Calculated properties

Compound & Method & Remark & Result \\
\hline
Pm-3m YB6(110)/P4132 Mo3Al2C(110) interface & r2SCAN+rVV10 & - & work per unit area to separate the interface into two free surfaces 3.58 J/m2; closest atomic contact across the interface 2.11 angstrom; work function of the film minus that of the substrate 1.17 eV \\
Pm-3m SrZrO3(100)/Pm-3m ScF3(100) interface & r2SCAN+rVV10 & - & work per unit area to separate the interface into two free surfaces 1.85 J/m2; closest atomic contact across the interface 2.09 angstrom; interface dipole -4.15 eV \\
Sb(0001) on Li2O(111) (antifluorite structure) & r2SCAN+rVV10 & this method failed a lab check: a work of adhesion's change between two substrates & reversible work per unit area to separate the interface into two free surfaces 0.280 J/m2; adhesion energy W_ad (capped at twice the metal's surface energy) 0.280 J/m2; wetting angle θ 93.9 degrees \\
Im-3m W(110) on P21/c La2Si2O7(011) & r2SCAN+rVV10 & this method failed a lab check: work of separation & work per unit area to separate the interface into two free surfaces 1.03 J/m2 \\
Pnma SrHfO3(001)/I-42d CuInS2(110) interface & r2SCAN+rVV10 & - & work per unit area to separate the interface into two free surfaces 1.16 J/m2; closest atomic contact across the interface 2.17 angstrom; interface dipole -0.245 eV \\
Im-3m Ta(100)/Fm-3m ScS(100) interface & r2SCAN+rVV10 & - & work per unit area to separate the interface into two free surfaces 2.04 J/m2; closest atomic contact across the interface 2.49 angstrom; work function of the film minus that of the substrate 1.12 eV \\
Fm-3m LaBi(100)/Pnma SrGd2O4(001) interface & r2SCAN+rVV10 & this method failed a lab check: work of separation & work per unit area to separate the interface into two free surfaces 1.08 J/m2 \\
Pnma Ir2Si(001)/Fm-3m TiN(100) interface & r2SCAN+rVV10 & - & work per unit area to separate the interface into two free surfaces 2.34 J/m2; closest atomic contact across the interface 1.95 angstrom; work function of the film minus that of the substrate 2.37 eV \\
Ama2 Sr2GeSe4(010) on Pm-3m BaSnO3(110) & r2SCAN+rVV10 & - & work per unit area to separate the interface into two free surfaces 1.10 J/m2; closest atomic contact across the interface 2.44 angstrom; interface dipole -0.228 eV \\
Fm-3m Au(111)/Fm-3m MnSe(100) interface & r2SCAN+rVV10 & this method failed a lab check: work of separation & work per unit area to separate the interface into two free surfaces 1.01 J/m2 \\
P-4m2 AlGaAs2(100) [zincblende (110)]/Pbam Ca2SnO4(101) interface & r2SCAN+rVV10 & - & work per unit area to separate the interface into two free surfaces 1.36 J/m2; closest atomic contact across the interface 1.76 angstrom; interface dipole 1.82 eV \\
Ag(111)/N-terminated ε-Fe2N-type Ta2N(0001) stack & r2SCAN+rVV10 & - & reversible work per unit area to separate the interface into two free surfaces 1.33 J/m2; adhesion energy W_ad (capped at twice the metal's surface energy) 1.33 J/m2; wetting angle θ 85.6 degrees; equilibrium interface separation d_eq 1.99 angstrom \\
F-43m LiZnN(100)/P63mc CdS(11-20) interface & r2SCAN+rVV10 & - & work per unit area to separate the interface into two free surfaces 0.865 J/m2; closest atomic contact across the interface 2.14 angstrom; interface dipole -1.23 eV \\
F-43m LiAlGe(110)/Pm-3m LaAlO3(110) interface & r2SCAN+rVV10 & - & work per unit area to separate the interface into two free surfaces 1.54 J/m2; closest atomic contact across the interface 1.80 angstrom; interface dipole 0.362 eV \\
V(110) on Ti-ended Ti2GaC(0001) (211 MAX structure) & r2SCAN+rVV10 & - & reversible work per unit area to separate the interface into two free surfaces 4.79 J/m2; adhesion energy W_ad (capped at twice the metal's surface energy) 4.79 J/m2; wetting angle θ 50.3 degrees; equilibrium interface separation d_eq 2.39 angstrom \\
Fm-3m Cu(100)/Pnma TiSi(110) interface & r2SCAN+rVV10 & - & work per unit area to separate the interface into two free surfaces 3.02 J/m2; closest atomic contact across the interface 2.31 angstrom; work function of the film minus that of the substrate 0.494 eV \\
P63/mmc Hf(10-11)/I4/mmm TiAl3(101) interface & r2SCAN+rVV10 & - & work per unit area to separate the interface into two free surfaces 3.51 J/m2; closest atomic contact across the interface 2.64 angstrom; work function of the film minus that of the substrate -0.374 eV \\
Fm-3m CaTe(100)/Fm-3m PbS(100) interface & r2SCAN+rVV10 & - & work per unit area to separate the interface into two free surfaces 0.438 J/m2; closest atomic contact across the interface 2.98 angstrom; interface dipole -0.0269 eV \\
Fm-3m Ir(111)/P4/nmm InBi(102) interface & r2SCAN+rVV10 & - & work per unit area to separate the interface into two free surfaces 2.51 J/m2; closest atomic contact across the interface 2.70 angstrom; work function of the film minus that of the substrate 1.35 eV \\
Mo(110)/ζ-Fe2N-type Mo2C(111) stack & r2SCAN+rVV10 & - & reversible work per unit area to separate the interface into two free surfaces 4.38 J/m2; adhesion energy W_ad (capped at twice the metal's surface energy) 4.38 J/m2; wetting angle θ 72.6 degrees; equilibrium interface separation d_eq 1.69 angstrom \\
Fm-3m Ag(100)/I41/a BaMoO4(101) interface, fit 3 & r2SCAN+rVV10 & this method failed a lab check: work of separation & work per unit area to separate the interface into two free surfaces 0.466 J/m2 \\
P-3m1 Sb2Te(0001) on P4/mmm TaRu(101) & r2SCAN+rVV10 & - & work per unit area to separate the interface into two free surfaces 1.79 J/m2; closest atomic contact across the interface 2.62 angstrom; work function of the film minus that of the substrate -0.250 eV \\
C2/c Pd5B2(201)/R-3m Ba3As2O8(01-12) interface & r2SCAN+rVV10 & this method failed a lab check: work of separation & work per unit area to separate the interface into two free surfaces 0.925 J/m2 \\
Fm-3m TaC(100) on P63/mmc WS2(0001) & r2SCAN+rVV10 & this method failed a lab check: work of separation & work per unit area to separate the interface into two free surfaces 0.626 J/m2 \\
Fdd2 Ag2O3(010)/F-43m InP(110) interface & r2SCAN+rVV10 & - & work per unit area to separate the interface into two free surfaces 4.30 J/m2; closest atomic contact across the interface 1.51 angstrom; interface dipole 0.783 eV \\
Cmcm InVO4(010)/R-3m NaLuS2(0001) interface & r2SCAN+rVV10 & - & work per unit area to separate the interface into two free surfaces 0.462 J/m2; closest atomic contact across the interface 2.33 angstrom; interface dipole 3.29 eV \\
P63/mmc BN(0001)/C2/m Ga2O3(100) interface & r2SCAN+rVV10 & - & work per unit area to separate the interface into two free surfaces 0.389 J/m2; closest atomic contact across the interface 2.99 angstrom; interface dipole -0.283 eV \\
Fm-3m K2PtCl6(100)/P42/nmc HfO2(001) interface & r2SCAN+rVV10 & - & work per unit area to separate the interface into two free surfaces 0.258 J/m2; closest atomic contact across the interface 2.84 angstrom; interface dipole -1.49 eV \\
P63/mmc C(0001)/Fm-3m Au(111) interface, fit 2 & r2SCAN+rVV10 & - & work per unit area to separate the interface into two free surfaces 0.514 J/m2; closest atomic contact across the interface 3.39 angstrom; work function of the film minus that of the substrate -1.10 eV \\
Cmcm TiSi2(010)/I-42m Zr3GeO8(001) interface & r2SCAN+rVV10 & this method failed a lab check: work of separation & work per unit area to separate the interface into two free surfaces 2.41 J/m2 \\
Fm-3m TbAs(100)/Fm-3m CaO(100) interface & r2SCAN+rVV10 & this method failed a lab check: work of separation & work per unit area to separate the interface into two free surfaces 0.676 J/m2 \\
Fm-3m Ag(111)/C2221 BaNb2O6(010) interface & r2SCAN+rVV10 & this method failed a lab check: work of separation & work per unit area to separate the interface into two free surfaces 0.615 J/m2 \\